compound  space group  system  theory  remark  E_surf [J m⁻²]  experimental value
CdO  P63/mmc  (11-20) surface, 9.6 Å film  MACE-MPA-0 (machine-learned potential)  -  0.69  CdO (Fm-3m): mean surface energy 0.5 J/m² (rough surface enthalpy from heat of dissolution of powder, heat of solution calorimetry)
InPd2Zr(110)  P4/mmm  7.2 Å film  DFT-PBEsol  -  1.20  -
CuNiScMg(110)  F-43m  8.8 Å film  PET-OMat-S (machine-learned potential)  -  1.17  -
SnLa2O5(010)  Pbam  9.7 Å film  DFT-HSE06  -  1.26  -
Ru3W(100)  I4/mmm  9.5 Å film  optB88-vdW  doubtful: it includes the strain energy of another functional's geometry  3.24  -
Hf5CN4(110)  C2/m  9.1 Å film  DFT-PBEsol  -  2.99  -
AcOH  R-3m  (10-10) surface, 6.0 Å film  DFT-HSE06  doubtful: it includes the strain energy of another functional's geometry  1.08  -
HgTl2Br4(001)  C2/m  22.2 Å film  DFT (LDA)  doubtful: it includes the strain energy of another functional's geometry  0.11  -
Ti6N2O(10-10)  P-31m  13.4 Å film  DFT-r2SCAN  -  2.81  -
Nb7Mn6  R-3m  (10-11) surface, 12.6 Å film  DFT-PBEsol  -  2.99  -
MoNb2HfC4(010)  C2/m  7.9 Å film  AM05  doubtful: it includes the strain energy of another functional's geometry  3.29  -
NiSn2  Pnma  (010) surface, 4.0 Å film  r2SCAN+rVV10  -  1.04  -
CuNiSr2P2(11-20)  P-6m2  7.9 Å film  PET-OMat-S (machine-learned potential)  -  0.90  -
BiCuTlCl6(100)  C2  13.8 Å film  PET-OMat-S (machine-learned potential)  -  0.14  -
Ti2Sn  P63/mmc  (10-10) surface, 8.1 Å film  PET-OMAD-S (machine-learned potential)  -  1.77  -
GaPd2LaGe(100)  P4/nmm  8.6 Å film  r2SCAN+rVV10  -  1.43  -
CdHg3ZnTe5  Imm2  (100) surface, 6.8 Å film  DFT-r2SCAN  -  0.22  -
Rh6IrFe2(001)  C2/m  19.3 Å film  DFT-PBEsol  -  2.49  -
FeVTa2(110)  Fm-3m  6.5 Å film  DFT-PBEsol  -  2.92  -
TaTi8(100)  I4/mmm  8.7 Å film  DFT-r2SCAN  -  2.01  -
SnIn2Au2Pd3(11-20)  R3m  6.6 Å film  DFT-HSE06  doubtful: it includes the strain energy of another functional's geometry  0.90  -
Al2Ga3N2As3(11-20)  R3m  7.3 Å film  DFT (LDA)  doubtful: it includes the strain energy of another functional's geometry  0.35  -
Ni3Au2CuSn6  P-3m1  (10-10) surface, 3.5 Å film  DFT-PBEsol  -  0.97  -
SnAu2Sb2(0001)  R-3m  8.0 Å film  DFT-PBEsol  -  0.75  -